Formula & Symmetry & Theory & Remark & Mixing enthalpy with respect to Imm2 In$_{2}$BAs$_{3}$ and Imm2 In$_{2}$BP$_{3}$ [meV per atom] \\
\hline
In$_{4}$B$_{2}$AsP$_{5}$ & Cm & r²SCAN & doubtful: it includes the strain energy of another functional's geometry & -15.05 \\